First-principles data

Formula, Space group, System, Functional, Remark, Result, experimental value
(100) CdSb2 surface, #33, 17.0 Å slab, GGA-PBE, -, calculated band gap 0.83 eV, -
Sn2Hf2S3Se5, #6, "Bi substituting for Se (site 2 of 5), 1 out of 10", r²SCAN+D3(BJ), -, lattice constant a 6.557 Å; lattice constant b 3.718 Å; lattice constant c 12.57 Å; mean distance from the doped site to its 3 nearest neighbours 3.087 Å; change in volume per atom 2.845 %, -
ZnLi2Si3, #8, "As substituting for Si (next to 6 Li, 1 Si and 3 Zn), 1 out of 12", WC, doubtful: it includes the strain energy of another functional's geometry, substitution energy -0.47 eV, -
ScNi3, Pm-3m, "Co substituting for Ni, 16.7% Co", LDA, -, density of states within about 0.4 eV of the Fermi level 1.000 states/eV per atom; spin polarisation near the Fermi level -49.98 %; net spin moment of the cell 2.102 μB; largest spin moment on one atom 1.162 μB, -
Ba2TiSnO6, P4/mmm, -, rigid-ion Morse (force field), -, volume 13.4 Å³/atom, -
ordered BeTe0.25Se0.75, #215, "neutral Se vacancy, 32-site supercell", GGA-PBEsol, -, calculated widest gap near the Fermi level 1.585 eV; calculated gap between filled and empty levels 1.585 eV, -
Pd5PtSi3, #38, -, GGA-PBE, -, lattice constant a 3.575 Å; lattice constant b 11.21 Å; lattice constant c 6.527 Å; density 10.31 g/cm³; mean distance to the nearest neighbour 2.470 Å; shortest distance between two atoms 2.406 Å, -
titanium(IV) oxide(B), #12, "(100)-oriented surface, 11.7 Å slab", GGA-PBEsol, -, calculated band gap 2.81 eV, "TiO2 (TiO2 (B), C2/m): band gap 3.0 eV (n-type)"